Computed values

A substitutional As impurity at the Ge site in Ni5Al2Ge (C2/m, #12) (1 in 4) was studied in DFT (LDA), where its density of states within about 0.4 eV of the Fermi energy equals 0.580 states/eV per atom.
A film, in (110) orientation, of La3Zn2Al (about 13 Å thick, with Ga for the outermost Al) was studied in DFT (r2SCAN), where its theoretical energy band gap equals 0.00 eV.
Within DFT (r2SCAN), a neutral F vacancy in FeNbF6 (Fm-3m) (32-atom cell) is found to have a density of states within about 0.4 eV of the Fermi energy of 0.262 states/eV per atom, a degree of spin polarisation around E_F of -99.94 %, a net magnetic moment of the simulation cell (spin only) of 11 μB and a largest atomic spin magnetic moment of 3.683 μB.
Within hybrid DFT (HSE06), Ca4LuB3O10 (Cm, #8) is found to have a cell length a of 8.047 Å, a lattice parameter b of 15.99 Å and a lattice parameter c of 3.499 Å.
a plumbic oxide(100) slab (Pnma, #62) (4.1 Å film) was studied in MS-B86bl (remark: doubtful: it includes the strain energy of another functional's geometry), where its surface energy per unit area equals 0.34 J m⁻².
Within PET-OMAD-S (machine-learned potential), a substitutional Al impurity at the Zn site in ScHf2Rh4Zn (R-3m, #166) (1 in 4) is found to have a substitution energy of -0.69 eV.
Within SevenNet-0 (machine-learned potential), HfZr2Fe (Cmc21) is found to have a shear modulus (VRH average) of 13.94 GPa, a Young's modulus (Voigt–Reuss–Hill average) of 39.86 GPa, a highest Gamma-point phonon wavenumber of the calculated cell of 186.9 cm^-1, an energy relative to the composition-weighted average of Zr3Fe and Hf3Fe in their Cmcm forms of -2.059 meV/atom, a Poisson's ratio (Voigt–Reuss–Hill average) of 0.430 and a polycrystalline P-wave velocity of 3.613 km s⁻¹.
La substituting for Y (3-fold site) in Y5Ir2Sb (I4/mcm) (5% La) was studied in vdW-DF-cx, where its density of states within about 0.4 eV of the Fermi energy equals 0.877 states/eV per atom.
a β-niobium hemicarbide(11-20) slab (8.1 Å film) was studied in DFT-PBEsol, where its surface energy per unit area equals 3.52 J m⁻².
Within HISS, Hg substituting for Al (6-fold site) in Pt2Al3 (P-3m1) (1 in 18) is found to have a density of states within about 0.4 eV of the Fermi energy of 0.165 states/eV per atom.
A nanosheet of ZrSnS4 (C2/c, #15) (2 layers) was studied in HSE06+D3, where its theoretical direct gap E_g,dir equals 2.037 eV and its direction-averaged hole mass m_h (harmonic mean) equals 0.675 m_0.
Within r2SCAN+rVV10, a Ba2AgCu(010) slab (P2_1/m, #11) (4.6 Å film) is found to have a surface energy per unit area of 0.55 J m⁻².
Within PET-OMAD-S (machine-learned potential), Cd2SnGeAs4 (P-42m, #111) is found to have a volume of 26.6 Å^3/atom.
In2Ag12AlGa (I4/mmm) was studied in TPSS, where its volume equals 17.5 Å^3/atom.
HfMoSn2Se8 (C2/m, #12) was studied in r2SCAN+rVV10, where its net spin moment equals 0.16 μB/atom.
YFe2GeP (I4mm, #107) was studied in SOGGA, where its density of states within about 0.2 eV of the Fermi energy equals 0.612 states/eV per atom.